Crystal; Space group; Case; Theory; Remark; Result
C; Fd-3m; S(C) center, defect charge +2, concentration 1e20 cm⁻³, carrier-phonon scattering not included; PBEsol (partly with r2SCAN force constants) + T-matrix and Boltzmann transport; "the same calculation in r2SCAN missed its lab check on dopants that give free carriers; from a small supercell, whose images affect the defect strongly"; "lattice thermal conductivity at 300 K (free paths limited by boundaries to 20 nm) 67.3 W/(m K); lattice thermal conductivity at 300 K (free paths limited by boundaries to 100 nm) 196 W/(m K); lattice thermal conductivity at 300 K (free paths limited by boundaries to 1000 nm) 468 W/(m K)"
the gas-phase dissociation CHF2CHF2⁺ → CHF2CHF⁺ + F; -; parent molecule: 1,1,2,2-tetrafluoroethane; ωB97M-V//ωB97X-D3(BJ); not checked against measurements; dissociation energy at 0 K 2.85 eV